Simulation summary

| Formula | Space group | System | Functional | Remark | Result |
|---|---|---|---|---|---|
| RuCoGeSi | P21 | (1 0 0) surface, 4.6 Å thick layer | PBEsol | - | DOS within ~0.2 eV of E_F 0.958 states/eV per atom; spin polarization ratio near the Fermi energy -23.85 %; maximum local spin moment 0.497 μB |
| δ′-NbN | P63/mmc | (10-10) surface, 5.2 Å film | PBEsol | - | DOS within ~0.2 eV of E_F 0.785 states/eV per atom |
| D019 Ti3Sn | - | (0001) surface, 9.5 Å thick layer | AM05 | - | DOS within ~0.2 eV of E_F 1.510 states/eV per atom |
| alpha-thorium | - | (1 1 0) surface, 8.8 Å thick layer | r2SCAN | - | DOS within ~0.2 eV of E_F 1.396 states/eV per atom |
| ordered Ta0.5Nb0.5C | P-6m2 | (11-20) surface, 5.5 Å thick layer | PBEsol | - | DOS within ~0.2 eV of E_F 0.262 states/eV per atom |
| Cr3Se4 | C2/m | (001) surface, 11.2 Å film | LDA | - | DOS within ~0.2 eV of E_F 0.492 states/eV per atom; spin polarization ratio near the Fermi energy 39.52 %; maximum local spin moment 3.504 μB |
| VNiSi | F-43m | (1 1 0) surface, 5.8 Å thick layer | WC | doubtful | DOS within ~0.2 eV of E_F 0.615 states/eV per atom; spin polarization ratio near the Fermi energy 6.19 % |
| SrLaPd4As4 | C2/m | (010) surface, 6.5 Å film | PBE | - | DOS within ~0.2 eV of E_F 0.489 states/eV per atom |
| alpha-tin | - | (1 1 1) surface, hydrogen-terminated film, 15.1 Å thick | PBEsol | - | DOS within ~0.2 eV of E_F 0.030 states/eV per atom; surface energy referenced to the bulk and molecular H2 0.399 J/m² |
| LuNbSe6 | Pm | atomically thin sheet, 1-layer | WC | doubtful | DOS within ~0.2 eV of E_F 0.222 states/eV per atom |
| zirconium monochloride | R-3m | atomically thin sheet, 2-layer stack | PBE+D3(BJ) | doubtful | DOS within ~0.2 eV of E_F 0.239 states/eV per atom |
| 3R-niobium disulfide | R3m | - | r2SCAN | - | DOS within ~0.2 eV of E_F 0.841 states/eV per atom; mean carrier speed at the Fermi energy 2.469 10⁵ m/s |
| BP | - | (110) film, about 10 Å thick, with Sb for the outermost P | WC | - | DOS within ~0.2 eV of E_F 0.188 states/eV per atom |
| BeZrB | - | (11-20) thin film, around 8 Å in thickness, indices relative to the ordered structure's axes | LDA | - | DOS within ~0.2 eV of E_F 0.495 states/eV per atom |
| WMo2 | Fmmm | (0 1 0) surface, 8.9 Å thick layer | PBEsol | - | DOS within ~0.2 eV of E_F 0.907 states/eV per atom |
| TeSe | P4/mmm | - | SCAN | - | DOS within ~0.2 eV of E_F 0.593 states/eV per atom |
| nickel monosilicide | - | (010) thin film, ~10 Å thick, outermost Ni replaced by Co | PBEsol | - | DOS within ~0.2 eV of E_F 0.412 states/eV per atom; spin polarization ratio near the Fermi energy -31.19 %; maximum local spin moment 0.296 μB |
| TiTa2Si6 | C222 | (001) surface, 13.1 Å film | vdW-DF2 | - | DOS within ~0.2 eV of E_F 0.593 states/eV per atom |
| vulcanite (copper monotelluride) | Pmmn | atomically thin sheet, 3-layer stack | vdW-DF-cx | - | DOS within ~0.2 eV of E_F 0.348 states/eV per atom |
| AgCuAl2 | P4mm | - | r2SCAN | - | DOS within ~0.2 eV of E_F 0.343 states/eV per atom; mean carrier speed at the Fermi energy 8.804 10⁵ m/s |
| PdNi | R-3m | (11-20) surface, 8.1 Å thick layer | PBE | - | DOS within ~0.2 eV of E_F 1.727 states/eV per atom; spin polarization ratio near the Fermi energy -74.60 %; maximum local spin moment 0.973 μB |
| NbSSe | P-3m1 | - | vdW-DF-cx | - | DOS within ~0.2 eV of E_F 0.887 states/eV per atom |
| hexagonal close-packed aluminum | - | (0001) surface, 11.7 Å thick layer | MS2 | doubtful | DOS within ~0.2 eV of E_F 0.408 states/eV per atom |
| Ba2N | R-3m | (10-11) surface, 16.8 Å film | PW91 | - | DOS within ~0.2 eV of E_F 0.589 states/eV per atom |